Calculated properties

formula; theory; remark; calculated insulator gap [eV]
amorphous Al0.8Si0.2O1.37N0.15/GaN gate stack; dielectric-dependent PBE0; a learned potential made the glass; 7.02
amorphous DyTaO4 on 4H-SiC; dielectric-dependent PBE0; "a learned potential made the glass; 4f levels left out"; 5.84
amorphous Si0.9Al0.1O1.95/GaN gate stack; dielectric-dependent PBE0; a learned potential made the glass; 9.32
amorphous Al1O0.6N0.6 on GaN; dielectric-dependent PBE0; a learned potential made the glass; 4.70